At the r2SCAN meta-GGA level, Fe$_5$Ge (P-3m1) shows an Im ε$_{inter}$ at ħω = 3 eV of 14 and an Im ε$_{inter}$ at ħω = 5 eV of 6.5.